Computed values

crystal	symmetry	system	method	remark	result
ScSe$_{2}$	-	thin (001)-oriented layer, ~10 Å thick, outermost Se replaced by S	r2SCAN	-	theoretical direct band gap 1.537 eV
indium monoantimonide (InSb)	-	Mo dopant on an In site (MoIn), 1 out of 16	mBEEF	doubtful: it includes the strain energy of another functional's geometry	substitutional energy 3.03 eV
monoclinic InAl$_{7}$P$_{2}$As$_{6}$	Pm, No. 6	Pb dopant on an Al site (PbAl) (site 6 of 7), 1 out of 14	r2SCAN	-	substitutional energy 2.30 eV
hexagonal Mo$_{3}$GaSe$_{3}$	P6$_{3}$/m, No. 176	Zn dopant on a Ga site (ZnGa), 1 out of 4	vdW-DF3-opt2	doubtful: it includes the strain energy of another functional's geometry	substitutional energy 0.46 eV
BaMg2LaCo	P4/mmm	neutral Co vacancy, 30-atom cell, from the pure elements	vdW-DF-cx	doubtful: it includes the strain energy of another functional's geometry	formation energy -0.04 eV
tetragonal PdZn$_{3}$	I4/mmm, No. 139	(100)-oriented surface, 9.4 Å thick	PBEsol	-	surface energy γ 1.36 J/m^2
AsP	-	Ge dopant on an As site (GeAs) in a sheet, with 6.25% germanium	HSEsol	-	ionisation energy 5.91 eV
tetragonal CuMn$_{2}$S$_{4}$	I4$_{1}$/amd, No. 141	Co dopant on a Mn site (CoMn), 1 out of 8	PBEsol+DMFT	-	max. long-lived d moment (PM state) 3.373 Bohr magnetons; largest unscreened (instantaneous) d-shell local moment 3.584 Bohr magnetons
Hg4S2SeTe	Pmm2	I substituting for Se, 1 in 4	N12	doubtful: it includes the strain energy of another functional's geometry	substitutional energy 0.20 eV
monoclinic Sr$_{2}$Ag	C2/m, No. 12	(001)-oriented surface, 22.5 Å thick	r2SCAN	-	surface energy γ 0.49 J/m^2
clinopyroxene SrCoGe$_{2}$O$_{6}$	-	(001)-oriented surface, 5.3 Å thick	r2SCAN	-	electron affinity 3.63 eV
monoclinic Ag$_{5}$Al	Cm, No. 8	Si dopant on an Al site (SiAl), 1 out of 6	BEEF-vdW	-	DOS within ~0.4 eV of E$_{F}$ 0.266 states/eV per atom